- a-SiO$_{2}$ (4.1 OH/nm²), reaction [C5H9O2]* + Mo(CO)6 → [C5H9O2]Mo(CO)5* + CO at a full inhibitor layer of pivalic acid (bound by tBuCOOH + OH* → C5H9O2* + H2O; 2.8 per nm²), less one molecule per cell,, A = 1.45 nm², P = 10 Pa: transition-state theory on optB88-vdW//r2SCAN+rVV10 (remark: not checked against measurements; an unconfirmed saddle; one patch of a glass that a learned potential made; the separated products may be too high; the slab has a lower form; with estimated vibrations) log10 of the net turnover frequency in s⁻¹ at 150 °C, neglecting competing reactions -5.8, log10 of the net turnover frequency in s⁻¹ at 250 °C, neglecting competing reactions -4.7, log10 of the net turnover frequency in s⁻¹ at 350 °C, neglecting competing reactions -3.9
- bare Ru(0001), reaction C4H7O* + H2O → butanal + OH* at a full inhibitor layer of butanal (bound by butanal → C4H7O* + ½ H2; 3.8 per nm²), 1.57 nm² cell, gas at 10 Pa: transition-state theory on rev-vdW-DF2//r2SCAN+rVV10 (remark: r2SCAN+rVV10 missed its lab check on layers' densities and losses; includes a rearrangement of the surface; the loss may only thin the layer) log10 of the net turnover frequency in s⁻¹ at 150 °C, neglecting competing reactions -1.1, log10 of the net turnover frequency in s⁻¹ at 250 °C, neglecting competing reactions -0.8, log10 of the net turnover frequency in s⁻¹ at 350 °C, neglecting competing reactions -0.6, log10 of the net turnover frequency in s⁻¹ at 450 °C, neglecting competing reactions -0.4
- amorphous Si$_{3}$N$_{4}$ with 4.3×10¹⁴ cm⁻² NH$_{2}$ and 4.3×10¹⁴ cm⁻² NH, reaction [C2H3O2]* + WCl5 → Cl* + [C2H3O2]WCl4 at a full inhibitor layer of acetic acid (bound by AcOH + NH2* → C2H3O2* + NH3; 4.3 per nm²), less one molecule per cell,, A = 1.16 nm², P = 10 Pa: transition-state theory on HSE06-D3(BJ)//r2SCAN+rVV10 (remark: not checked against measurements; its edge-sharing tetrahedra may be unusually reactive; one patch of a glass that a learned potential made; the slab has a lower form; with estimated vibrations) log10 of the net turnover frequency in s⁻¹ at 250 °C, neglecting competing reactions -8.8, log10 of the net turnover frequency in s⁻¹ at 400 °C, neglecting competing reactions -7.1, log10 of the net turnover frequency in s⁻¹ at 550 °C, neglecting competing reactions -5.9